Calculated properties

Compound	Space group	Functional	Result
trigonal BaMg2Cl6	No. 162	r²SCAN	theoretical density 2.69 g/cm³; formation energy ΔEcp relative to the most competing phases 24 meV atom⁻¹; energy of cohesion 3.87 eV per atom
tetragonal BaAu2S2	No. 141	PBEsol, with HSE06's band energies	acoustic phonon contribution to electron resistivity (to the nearest 5%) 0.00 %; electron momentum relaxation time 10 fs; mobility of electrons along the most favourable axis, calculated with full matrix elements 52 cm²/(V s); magnitude of the Seebeck coefficient at an electron concentration of 10¹⁸ cm⁻³ in that model 480 uV/K; DOS effective mass m*d of electrons with HSE06 band energies 0.91 m0; μe ⊥ c (tetragonal, trigonal or hexagonal) 29 cm²/(V s)